Simulation summary

compound	method	remark	result
amorphous In75Sn25 oxide	r2SCAN+rVV10	a learned potential made the glass	mean Z*_In 3.30 e; mean Z*_O -2.13 e; mean Z*_Sn 3.97 e
amorphous Zn57Mg20Ga14Al9 oxide	r2SCAN+rVV10	a learned potential made the glass	mean Z*_Al 2.65 e; mean Z*_Ga 2.76 e; mean Z*_Mg 2.02 e; mean Z*_O -1.96 e; mean Z*_Zn 2.04 e
melt-quenched amorphous Zn0.42Ge0.3Si0.2In0.08O1.54	r2SCAN+rVV10	a learned potential made the glass	mean Z*_Ge 3.37 e; mean Z*_In 3.22 e; mean Z*_O -1.82 e; mean Z*_Si 3.25 e; mean Z*_Zn 2.11 e
amorphous Zn46Ga23In17W14 oxide	r2SCAN+rVV10	a learned potential made the glass	mean Z*_Ga 2.93 e; mean Z*_In 3.35 e; mean Z*_O -2.02 e; mean Z*_W 5.35 e; mean Z*_Zn 2.18 e
melt-quenched amorphous SnZnOx (Sn:Zn = 79:21)	r2SCAN+rVV10	a learned potential made the glass	mean Z*_O -2.06 e; mean Z*_Sn 4.07 e; mean Z*_Zn 2.24 e
melt-quenched amorphous As0.41Te0.27Ge0.24Se0.08	r2SCAN+rVV10	a learned potential made the glass	mean Z*_As 0.01 e; mean Z*_Ge 1.87 e; mean Z*_Se -1.84 e; mean Z*_Te -1.13 e
melt-quenched amorphous silicon oxynitride (N/(N+O) = 0.18)	r2SCAN+rVV10	a learned potential made the glass	mean Z*_N -1.99 e; mean Z*_O -1.70 e; mean Z*_Si 3.21 e
melt-quenched amorphous hafnium yttrium aluminum oxynitride (Y/(Hf+Y+Al) = 0.38, Al/(Hf+Y+Al) = 0.08, N/(N+O) = 0.19)	r2SCAN+rVV10	a learned potential made the glass	mean Z*_Al 2.83 e; mean Z*_Hf 4.58 e; mean Z*_N -3.01 e; mean Z*_O -2.48 e; mean Z*_Y 3.85 e
melt-quenched amorphous aluminum silicon yttrium oxynitride (Si/(Al+Si+Y) = 0.3, Y/(Al+Si+Y) = 0.3, N/(N+O) = 0.12)	r2SCAN+rVV10	a learned potential made the glass	mean Z*_Al 2.71 e; mean Z*_N -2.26 e; mean Z*_O -1.97 e; mean Z*_Si 3.14 e; mean Z*_Y 3.64 e
amorphous Ge22Sb14Sn5Se59	r2SCAN+rVV10	a learned potential made the glass	mean Z*_Ge 2.38 e; mean Z*_Sb 2.59 e; mean Z*_Se -1.76 e; mean Z*_Sn 2.92 e
amorphous Si56Al23B21 oxynitride with 40% N	r2SCAN+rVV10	a learned potential made the glass	mean Z*_Al 2.81 e; mean Z*_B 2.05 e; mean Z*_N -2.13 e; mean Z*_O -1.83 e; mean Z*_Si 3.26 e
melt-quenched amorphous In0.85Mg0.15O1.43	r2SCAN+rVV10	a learned potential made the glass	mean Z*_In 3.20 e; mean Z*_Mg 2.07 e; mean Z*_O -2.13 e